At the r2SCAN meta-GGA level, Ag3PO4 (C2/c) shows a shear elastic modulus of 12.9 GPa, a Young's modulus of 36.9 GPa, a Poisson's ratio ν of 0.43, a calculated density of 6.28 g/cc, a modulus of hydrostatic compression of 78.7 GPa and an elastic anisotropy index Aᵁ of 1.4. In experiments on Ag3PO4 (cubic, P-43n), the density is 6.37 g/cm³ (298 K).